{"formula": "wurtzite-phase Al0.86Sc0.14N(0001) layer between two copper (111) contacts held at the same potential", "case": "8 cation planes thick, ordered alloy with zigzag chains of the rarer cation, fcc Cu strained to fit the film, abrupt single-domain model, planes counted from the interface that the polarization points away from", "xc": "r2SCAN+rVV10", "remark": "not checked against measurements", "mean net Bader charge on the cations of cation layer 7 [e]": 2.33, "mean net Bader charge on the cations of cation layer 8 [e]": 2.23}
{"formula": "amorphous InGaZnO4 bearing 6.9 OH groups per square nanometer", "case": "Cl atom (in ClH2Si; bonded to Si) of reacted SiH2Cl2 (split into ClH2Si (on O) and Cl (on Ga)), coverage 0.86 per nm²", "xc": "HSE06 ΔSCF on r2SCAN+rVV10 geometries", "remark": "not checked against measurements; one small patch, and a learned potential made the glass; the surface is metastable, as it has a lower form; other products may be lower", "ΔBE(Cl 2p3/2) vs. Cl bonded to Si in SiH2Cl2(g) [eV]": -1.85}
{"formula": "reaction Mo((CH3)3CN)2Cl2(g) + 1/2 CH3OH(g) → Mo(s) + 2 CH3C(CH3)NH(g) + C2H4(g) + 1/2 CO(g) + 2 HCl(g)", "xc": "r2SCAN+rVV10//rev-vdW-DF2", "remark": "this method missed its lab check, putting depositions too far uphill", "reaction energy without zero-point or thermal corrections [eV]": 4.34, "Δ_rG at 200 °C, p_i = 1 bar for every gas [eV]": 0.97, "Δ_rG at 300 °C, p_i = 1 bar for every gas [eV]": 0.35, "Δ_rG at 400 °C, p_i = 1 bar for every gas [eV]": -0.26}
{"formula": "bare Ru(0001)", "case": "tetrakis(dimethylamido)hafnium adsorbed on a full inhibitor layer of thiophene (bound by thiophene → C4H4S*; 2.5 per nm²), less one molecule per cell,, 1.57 nm² cell, gas at 10 Pa", "xc": "transition-state theory on rev-vdW-DF2//r2SCAN+rVV10", "remark": "not checked against measurements; with estimated vibrations", "log10 of the equilibrium site occupancy (fraction of sites) by the intact molecule at 250 °C, neglecting reactions": -7.3}
{"formula": "the gas-phase ion-pair formation e⁻ + Rh(OAc) → Rh⁺ + OAc⁻ + e⁻", "xc": "B2GP-PLYP-D3(BJ)//ωB97X-D3(BJ)", "remark": "not checked against measurements; an atom's spin-orbit lowering may be too small", "thermochemical threshold at 0 K [eV]": 7.78}
{"formula": "gaseous RuH(PF3)2", "case": "name: hydridobis(trifluorophosphine)ruthenium", "xc": "binary-encounter-Bethe (BEB) theory on Hartree-Fock orbitals with an ωB97M-V threshold", "remark": "not checked against measurements; Hartree-Fock's electronic state may differ from DFT's", "electron-impact ionisation rate coefficient for Maxwellian electrons at kT = 2 eV [m³/s]": 3.3e-16, "electron-impact ionisation rate coefficient for Maxwellian electrons at kT = 3 eV [m³/s]": 2.3e-15, "electron-impact ionisation rate coefficient for Maxwellian electrons at kT = 5 eV [m³/s]": 1.4e-14, "electron-impact ionisation rate coefficient for Maxwellian electrons at kT = 10 eV [m³/s]": 8.2e-14}
{"formula": "clean m-HfO2(001)", "case": "etch step F2(g) → F (on 1 Hf and 1 O) + F (on 2 Hf) (F2 breaking its F-F bond), 1.06 nm² cell", "xc": "HSE06-D3(BJ)//r2SCAN+rVV10", "remark": "not checked against measurements; the surface is metastable, as it has a lower form", "reaction energy with the separated reactants as the zero of energy [eV]": -3.77}
{"formula": "gaseous H2Se", "case": "name: hydrogen selenide", "xc": "CCSD(T)//ωB97X-D3(BJ)", "remark": "not checked against measurements", "AIE [eV]": 9.78}
{"formula": "Ir", "sg": "No. 225", "case": "substitutional I impurity", "xc": "LAK + defect scattering theory", "residual resistivity increase per at.% of defects, dilute limit [μΩ cm per at.%]": 5.85}
{"formula": "HCOOH adsorbed on Si(100)-(2×1) with one OH and one H per dimer, all OH on the same side of the row", "case": "coverage 0.85 per nm², intact", "xc": "rev-vdW-DF2//r2SCAN+rVV10", "remark": "not checked against measurements; at best metastable, as a reacted form is lower in r2SCAN+rVV10", "E_slab+ads − E_slab − E_ads,free [eV]": -0.68}
{"formula": "HfZrO4", "sg": "Pc", "case": "point defect P_{i}, an ordered alloy, in the lowest form on its migration path", "xc": "HSE06", "remark": "a rival form or path lies close; not checked against measurements", "algebraically smallest eigenvalue of P_ij, the elastic dipole tensor, in the -1 charge state with E_F at the valence-band edge (positive if the crystal expands) [eV]": 9.9, "middle of the three eigenvalues of the elastic dipole P, charge state q = -1, Fermi level pinned at the VBM, P > 0 for expansion [eV]": 26.5, "P_1 in the -1 charge state for E_F = E_v (elastic dipole principal values ordered P_1 ≥ P_2 ≥ P_3, positive for dilatation of the crystal) [eV]": 34.0}
{"formula": "amorphous SiO2 surface bearing 4.1 OH groups per nm²", "case": "reaction C4H10O3P* + H2O → BuPO3H2 + OH* at a full inhibitor layer of butylphosphonic acid (bound by BuPO3H2 + OH* → PC4H10O3* + H2O; 3.4 per nm²), 1.45 nm² cell, gas at 10 Pa", "xc": "transition-state theory on HSE06-D3(BJ)//r2SCAN+rVV10", "remark": "r2SCAN+rVV10 missed its lab check on layers' densities and losses; one patch of a glass that a learned potential made; the saddle covers only part of the step; the slab has a lower form; the top comes before the co-reactant splits", "Arrhenius activation energy referenced to the adsorbed state at 250 °C [eV]": 1.51, "log10 of the surface reaction rate constant relative to the adsorbed state, k in s⁻¹, T = 250 °C": -1.8, "lg(k_rev/s⁻¹), T = 250 °C": 2.7, "log10 of the fraction of impinging molecules that react at 250 °C": -10.5}
{"formula": "gas-phase dissociative ionization e⁻ + BCl(NMe2) → B(NMe2) + Cl⁺ + 2 e⁻", "xc": "PBE0-D3(BJ)//ωB97X-D3(BJ)", "remark": "not checked against measurements", "thermochemical threshold at 0 K [eV]": 17.00}
{"formula": "GaAs", "sg": "F-43m", "case": "recoiling As atom, bonded to 4 Ga, 144-atom cell at 0 K", "xc": "r2SCAN molecular dynamics", "remark": "not checked against measurements", "mean threshold displacement energy (for any lasting damage, over 6 random directions) [eV]": 17.3, "lowest threshold displacement energy (for any lasting damage, of 10 directions tried) [eV]": 10.4, "mean threshold displacement energy (for a Frenkel pair, not necessarily of the struck atom, over 6 random directions) [eV]": 17.9, "lowest threshold displacement energy (for a Frenkel pair, not necessarily of the struck atom, of 10 directions tried) [eV]": 10.4}
{"formula": "TiI4 adsorption complex on OH-covered amorphous Al2O3, with 7.2 OH groups/nm²", "case": "coverage 0.90 per nm², intact", "xc": "r2SCAN+rVV10", "remark": "partly dissociated, with a bond stretched by over 18%; one small patch, and a learned potential made the glass; the surface is metastable, as it has a lower form; a bond of the surface opens", "shortest bond length between an Ti atom of the adsorbate and an O atom of the surface [Å]": 1.97, "shortest hydrogen bond donated by surface O-H groups, H···I distance [Å]": 2.32, "largest I-Ti bond length change, adsorbed minus free molecule [Å]": 0.460}
{"formula": "Ge–Nb pair (neutral atoms, isolated)", "case": "lowest electronic state found, classical scattering by the repulsive part of the potential, by centre-of-mass energy", "xc": "scalar-relativistic ωB97M-V", "remark": "not checked against measurements", "transport cross section at 100 eV [Å²]": 4.37, "transport cross section at 300 eV [Å²]": 2.70, "transport cross section at 1000 eV [Å²]": 1.45, "transport cross section at 3000 eV [Å²]": 0.783}
{"formula": "RhCl(CO)* → Rh(CO)* + Cl* on Rh(211)", "xc": "rev-vdW-DF2", "remark": "this method missed its lab check", "E_a from the adsorbed reactant [eV]": 0.21}
{"formula": "C", "sg": "Fd-3m", "case": "Sn on C's site next to a vacancy of C, in the lowest form on its migration path", "xc": "PBEsol", "remark": "depends on the cell's size; the same calculation in r2SCAN missed its lab check", "Ω_rel for q = -2 with E_F at the valence-band maximum [Å^3]": 11.2, "charge-state -2 relaxation volume, Fermi level pinned to the conduction band edge [Å^3]": 9.6}
{"formula": "Si-doped tetragonal ZrO2 (P42/nmc) with 9.38% of the cation sites substituted", "case": "stress-free, one quasi-random Zr29Si3O64 cell", "xc": "r2SCAN", "remark": "not checked against measurements; the tetragonal cell is distorted, and is tetragonal only on average; the cell is held, and may deform if free", "average high-frequency dielectric constant ε_∞": 4.88}
{"formula": "WHOCl3_ads on tungsten (110)", "xc": "rev-vdW-DF2", "remark": "some starts fell apart, so it may be short-lived", "adsorbate W–O bond length [Å]": 2.18}
{"formula": "chlorine loss from adsorbed SiH2Cl (SiH2Cl* → SiH2* + Cl*) on the Si/Ti-terminated C54-TiSi2(131) slab with bulk axes a < b < c", "xc": "rev-vdW-DF2", "Si–Cl distance in the transition state, breaking bond [Å]": 2.74, "TS imaginary mode frequency with a frozen slab (absolute value) [1/cm]": 109, "q_ads(TS), net Bader charge [e]": -0.81, "ZPE correction to the forward barrier [eV]": -0.01}
{"formula": "polar dissociation of an isolated AlCl(NH2)2 molecule to Al(NH2)2⁺ and Cl⁻ by electron impact", "xc": "ωB97M-V//ωB97X-D3(BJ)", "remark": "not checked against measurements", "thermochemical threshold at 0 K [eV]": 8.25}
{"formula": "reaction Al(N(CH3)2)3* → Al(N(CH3)2)2* + N(CH3)2* on Al-terminated Al3Ti(110)", "xc": "optB88-vdW//rev-vdW-DF2", "remark": "this method puts whole depositions too far uphill", "surface reaction energy ΔE, each adsorbate in its own cell [eV]": -0.38}
{"formula": "TaMoN", "sg": "P4/nmm", "xc": "RPBE", "remark": "not checked against measurements; the lattice has imaginary phonons at 295 K in one or more functionals", "combined area of the spin-up and spin-down Fermi surfaces [Å⁻²]": 23.0, "mean Fermi velocity v_F [×10⁵ m/s]": 7.90, "Fermi-level DOS per atom [states/(eV atom)]": 0.245}